DFT results

Y3BS2 (Fddd, no. 70) by r2SCAN -> modulus of rigidity 63.7 GPa, Young modulus 154 GPa, transverse contraction ratio 0.21, ρ_calc 4.53 g/cm³, bulk modulus under hydrostatic loading 88.0 GPa, Ranganathan–Ostoja-Starzewski anisotropy index 0.26
NiMn2O8 (P-3, no. 147) by r²SCAN+U+rVV10 -> modulus of rigidity 22.6 GPa, Young modulus 52.5 GPa, transverse contraction ratio 0.16, ρ_calc 3.44 g/cm³, bulk modulus under hydrostatic loading 26.0 GPa, Ranganathan–Ostoja-Starzewski anisotropy index 1.2
La2Au4GaSi3 (P-4m2, no. 115) by r2SCAN -> modulus of rigidity 45.3 GPa, Young modulus 120 GPa, transverse contraction ratio 0.32, ρ_calc 10.2 g/cm³, bulk modulus under hydrostatic loading 112 GPa, Ranganathan–Ostoja-Starzewski anisotropy index 0.55
Y2Sc2In2O (I4/mmm, no. 139) by r2SCAN -> modulus of rigidity 51.0 GPa, Young modulus 126 GPa, transverse contraction ratio 0.23, ρ_calc 5.44 g/cm³, bulk modulus under hydrostatic loading 78.0 GPa, Ranganathan–Ostoja-Starzewski anisotropy index 0.47